Computed values

crystal	symmetry	case	functional	result
BaPt	P63/mmc	holes	HSE06 with spin–orbit coupling	Seebeck coefficient at 600 K (doping 1e+18 per cm³) -23 μV/K; Seebeck coefficient at 600 K (doping 1e+19 per cm³) -22 μV/K; Seebeck coefficient at 600 K (doping 1e+20 per cm³) -18 μV/K; Seebeck coefficient at 600 K (doping 1e+21 per cm³) 36 μV/K
LiMgAlH6	P321, trigonal	-	r2SCAN meta-GGA	mean phonon frequency (Li) 321 cm-1; mean phonon frequency (Mg) 232 cm-1; mean phonon frequency (Al) 302 cm-1; mean phonon frequency (H) 1083 cm-1